formula & symmetry & system & functional & result \\
\hline
NbTa$_{2}$HfC$_{4}$ & P4/mmm & - & HSE06 hybrid DFT & density of states within about 0.2 eV of the Fermi level 0.267 states/eV per atom \\
Hf2ZrGa3 & Cmmm & +2.25% biaxial strain in the (001) plane, other dimensions held & rMS-RPBEl & density of states within about 0.2 eV of the Fermi level 0.709 states/eV per atom; energy relative to the unstrained cell 14.47 meV/atom; mean in-plane stress, positive in tension 5.498 GPa \\
AgNi$_{3}$N & Pm$\bar{3}$m & -3% equibiaxial strain in (001) & r2SCAN meta-GGA & density of states within about 0.2 eV of the Fermi level 0.685 states/eV per atom; spin polarisation near the Fermi level -46.93 %; largest spin moment on one atom 0.364 μB; energy relative to the unstrained cell 23.91 meV/atom; mean in-plane stress, positive in tension -12.45 GPa \\
TaFeF$_{6}$ & Fm$\bar{3}$m & uniaxial strain ∥ [001]: +1% & r2SCAN+rVV10 & density of states within about 0.2 eV of the Fermi level 0.617 states/eV per atom; spin polarisation near the Fermi level -100 %; largest spin moment on one atom 3.428 μB; energy relative to the unstrained cell -3.390 meV/atom; uniaxial stress, positive in tension 0.675 GPa \\